First-principles data

Cd3Zn3S2Te4 in Pm by PBE0 → calculated minimum direct band gap 1.815 eV
Cd3SSe2 in P3m1 by DFT-r2SCAN → calculated minimum direct band gap 1.032 eV
AuInS2 in P4_2/m, +1% (001) biaxial strain, out-of-plane dimension fixed by MGGAC → calculated minimum direct band gap 3.841 eV
C20H8S2 in P2_1/c, at 1.5 gigapascals by HSE06+D3(BJ) → calculated minimum direct band gap 2.442 eV